DFT results

MgZn3Hg2S5Se (Cm)
functional: DFT-LDA
ΔEf: -0.74 eV atom⁻¹

MgCd2ZnTe4 (Cm)
functional: r2SCAN meta-GGA
ΔEf: -0.67 eV atom⁻¹

Co2Ge2STe3 (R3m)
functional: optB88-vdW
remark: doubtful: it includes the strain energy of another functional's geometry
ΔEf: -0.08 eV atom⁻¹

ReSeTe (Pm)
functional: PET-MAD-S 1.6 (machine-learned potential)
remark: doubtful: it includes the strain energy of another functional's geometry
ΔEf: -0.05 eV atom⁻¹

BaSrCu2Sb2 (Imm2)
functional: r2SCAN meta-GGA
ΔEf: -0.83 eV atom⁻¹

GaAlTe3 (R32)
functional: r²SCAN+D3(BJ)
ΔEf: -0.30 eV atom⁻¹

TaMo3Au2 (Amm2)
functional: DFT (PBEsol)
ΔEf: 0.07 eV atom⁻¹

Ba2InAlO5 (Imma)
functional: rMS-RPBEl
ΔEf: -2.41 eV atom⁻¹

MoCu2Ag (P4/mmm)
functional: DFT (PBEsol)
ΔEf: 0.18 eV atom⁻¹

TiHfNbC3 (Imm2)
functional: PET-OMAD-S (machine-learned potential)
ΔEf: -0.88 eV atom⁻¹

Pt2AgB (R3m)
functional: r²SCAN+SOC
remark: doubtful: it includes the strain energy of another functional's geometry
ΔEf: -0.08 eV atom⁻¹

Mg2Hg4S3Se3 (P2/m)
functional: r²SCAN+D3(BJ)
remark: doubtful: it includes the strain energy of another functional's geometry
ΔEf: -0.58 eV atom⁻¹

IrPtGeSi (Pmn21)
functional: r2SCAN meta-GGA
ΔEf: -0.60 eV atom⁻¹

CsKLuInCl6 (R3)
functional: DFT-LDA
remark: doubtful: it includes the strain energy of another functional's geometry
ΔEf: -2.01 eV atom⁻¹

TaCo2Ni (P4/mmm)
functional: r2SCAN meta-GGA
ΔEf: -0.19 eV atom⁻¹

Co2NiSi3 (C2/m)
functional: BEEF-vdW
ΔEf: -0.36 eV atom⁻¹

MgZr3P (Pm-3m)
functional: MACE-MPA-0 (machine-learned potential)
ΔEf: -0.28 eV atom⁻¹

RbCl2F (P4/mmm)
functional: RPA@r²SCAN
ΔEf: -1.49 eV atom⁻¹

V6IrGe (Pm-3)
functional: HSE06 hybrid DFT
ΔEf: -0.50 eV atom⁻¹

InAl4P3As2 (R3m)
functional: r2SCAN meta-GGA
ΔEf: -0.62 eV atom⁻¹

Zn2GeTe4 (I-4)
functional: SevenNet-l3i5 (machine-learned potential)
ΔEf: -0.30 eV atom⁻¹

Ca3YLu2Ni6 (Cmmm)
functional: r²SCAN+rVV10
ΔEf: -0.17 eV atom⁻¹

HfZrCS (P63mc)
functional: DFT (PBEsol)
ΔEf: -1.48 eV atom⁻¹

Ti4AuAg (Cmmm)
functional: SevenNet-0 (machine-learned potential)
ΔEf: -0.28 eV atom⁻¹